When 10H-SiC (P3m1) (+1% uniaxial strain along [1-100]) is calculated with DFT-r2SCAN, the average lateral strain is -0.131 %.

When CdHgZn$_2$Te$_4$ (I$\bar{4}$) (uniaxial strain ∥ [110]: +0.75%) is calculated with DFT-PBEsol, the average lateral strain is -0.239 %.

We ran DFT-PBE on GaAlP2 (R3m) (-3% uniaxial strain along [1-100]) and found that its average lateral strain is 0.729 %.

We ran DFT-PBE on PtNiAl$_3$ (P3m1) (uniaxial strain ∥ [1$\bar{1}$00]: +1.6%) and found that its average lateral strain is -0.427 %.

We ran DFT-r2SCAN on Nb$_4$C$_3$Si MAX phase (uniaxial strain ∥ [0001]: -2%) and found that its average lateral strain is 0.647 %.

We ran DFT-PBEsol on α-NaS (uniaxial strain ∥ [11$\bar{2}$0]: +3%) and found that its average lateral strain is -0.697 %.

We ran DFT-PBE on SnBi2Te4 (I-4m2) (-1% uniaxial strain along [001]) and found that its average lateral strain is 0.036 %.

We ran DFT-PBE on Al$_3$Ni$_2$ (R$\bar{3}$m) (uniaxial strain ∥ [0001]: +2%) and found that its average lateral strain is -0.708 %.

We ran DFT-PBE on Mn$_3$Ir (P6$_3$/mmc) (uniaxial strain ∥ [1$\bar{1}$00]: -2.25%) and found that its average lateral strain is 0.647 %.

We ran DFT-PBE on ordered FeSn$_{0.25}$Si$_{0.75}$ (R3) (uniaxial strain ∥ [0001]: +0.5%) and found that its average lateral strain is -0.132 %.

When Co3Pt2Pd (P4/mmm) (-0.8% uniaxial strain along [110]) is calculated with DFT-PBEsol, the average lateral strain is 0.308 %.

When In$_2$GaAlO$_6$ (P$\bar{6}$m2) (uniaxial strain ∥ [0001]: -1.6%) is calculated with DFT-PBE, the average lateral strain is 0.511 %.